First-principles data

crystal  space group  system  theory  remark  result  experimental value
CaZn2Sb2  P-3m1  -  DFT-PBE  -  average DOS within approximately ±0.2 eV of the Fermi level 0.039 states/eV per atom  -
Sn5Ge3  Cm  Cm order with 38% unlike pairs  WC+SOC  -  average DOS within approximately ±0.2 eV of the Fermi level 0.122 states/eV per atom  -
Ti2MoCu3  P3m1  -  r²SCAN+SOC  -  average DOS within approximately ±0.2 eV of the Fermi level 0.911 states/eV per atom  -
B2 TiPt  Pm-3m  -  DFT-PBE  -  average DOS within approximately ±0.2 eV of the Fermi level 1.470 states/eV per atom; mean magnitude of the group velocity on the Fermi surface 3.780 10⁵ m/s  -
WTiS3Se  P3m1  -  DFT-PBE  -  average DOS within approximately ±0.2 eV of the Fermi level 0.278 states/eV per atom  -
PtCu5  Cmmm  +2% uniaxial strain along [001], other dimensions held  DFT-r2SCAN  -  average DOS within approximately ±0.2 eV of the Fermi level 0.298 states/eV per atom; E_strained − E_unstrained 3.105 meV atom⁻¹; uniaxial stress (+ tensile, − compressive) 4.486 GPa  -
HgSnSTe  P4/mmm  at 1.5 GPa  DFT (LDA)  -  average DOS within approximately ±0.2 eV of the Fermi level 0.362 states/eV per atom; mean magnitude of the group velocity on the Fermi surface 7.246 10⁵ m/s  -
BiFeO3  R3c  -  DFT-PBE  not the ground state  average DOS within approximately ±0.2 eV of the Fermi level 0.535 states/eV per atom; spin polarisation near the Fermi level -55.67 %; highest spin moment of any atom 3.435 Bohr magnetons  ordered moment 3.8 μB (for Fe, approximate)
PtPd3Ge2Si2  Pm  +4.5% shear strain between [010] and [001]  DFT-PBEsol  -  average DOS within approximately ±0.2 eV of the Fermi level 0.252 states/eV per atom; E_strained − E_unstrained 7.476 meV atom⁻¹; shear component of the stress tensor 3.457 GPa  -
InAuO  Cmme  -  r²SCAN+D3(BJ)  -  average DOS within approximately ±0.2 eV of the Fermi level 0.076 states/eV per atom  -
CdGeAs4P2  P-6m2  under 6 GPa  DFT-PBEsol  -  average DOS within approximately ±0.2 eV of the Fermi level 0.296 states/eV per atom  -
LuNbSe4  -  2D form, in-plane uniaxial ε = +0.75%, ⊥ shortest lattice translation  DFT-PBE  -  average DOS within approximately ±0.2 eV of the Fermi level 0.155 states/eV per atom; E_strained − E_unstrained 0.352 meV atom⁻¹; uniaxial stress (tension positive) 0.400 N/m  -
Li2Ag  R3m  -  PW91  -  average DOS within approximately ±0.2 eV of the Fermi level 0.364 states/eV per atom; mean magnitude of the group velocity on the Fermi surface 8.772 10⁵ m/s  -
V3RuCo2Si3  Imm2  (001) plane strained biaxially by +2.4%  DFT-PBEsol  -  average DOS within approximately ±0.2 eV of the Fermi level 0.564 states/eV per atom; E_strained − E_unstrained 13.73 meV atom⁻¹; average in-plane normal stress (+ tensile, − compressive) 6.582 GPa  -
HfScW2Mo2  Imm2  -  DFT (LDA)  -  average DOS within approximately ±0.2 eV of the Fermi level 0.684 states/eV per atom  -
RuNiGe4  R-3m  -  DFT-r2SCAN  -  average DOS within approximately ±0.2 eV of the Fermi level 0.425 states/eV per atom  -
Ru3Al  Fm-3m  in the Cu3Al lattice  DFT-PBE  -  average DOS within approximately ±0.2 eV of the Fermi level 0.980 states/eV per atom; mean magnitude of the group velocity on the Fermi surface 2.115 10⁵ m/s  -
SnBi2S6  R3  +2% biaxial strain in the (0001) plane, other dimensions held  DFT (LDA)  -  average DOS within approximately ±0.2 eV of the Fermi level 0.489 states/eV per atom  -
dhcp Pd  P63/mmc  started as P63/mmc  DFT-PBE  -  average DOS within approximately ±0.2 eV of the Fermi level 2.244 states/eV per atom; mean magnitude of the group velocity on the Fermi surface 2.239 10⁵ m/s; Hill shear modulus 38.40 GPa; E_VRH 107.0 GPa; structural energy difference ΔE relative to the fcc phase 12.68 meV atom⁻¹  Pd (Fm-3m): shear modulus 43 GPa (polycrystal, 298 K, coarse-grained, ultrasonic), Young's modulus 117 GPa (cold worked)
LiPtCd2  Fm-3m  in the LiPtGa2 lattice  DFT-PBE  -  average DOS within approximately ±0.2 eV of the Fermi level 0.276 states/eV per atom; mean magnitude of the group velocity on the Fermi surface 11.75 10⁵ m/s  -
CoNi2RuSi4  Pm  under 6 GPa  DFT-PBEsol  -  average DOS within approximately ±0.2 eV of the Fermi level 0.388 states/eV per atom; spin polarisation near the Fermi level -28.20 %; highest spin moment of any atom 0.232 Bohr magnetons  -
RhCuAl4  P4/mmm  -  DFT (LDA)  -  average DOS within approximately ±0.2 eV of the Fermi level 0.472 states/eV per atom  -
VHfCN  R3m  -  WC  -  average DOS within approximately ±0.2 eV of the Fermi level 0.462 states/eV per atom; mean magnitude of the group velocity on the Fermi surface 3.930 10⁵ m/s  -
ZrTaTi2Si4  Pmmm  under biaxial strain of -3.6% in the (100) plane, other dimensions fixed  BLYP  -  average DOS within approximately ±0.2 eV of the Fermi level 0.508 states/eV per atom  -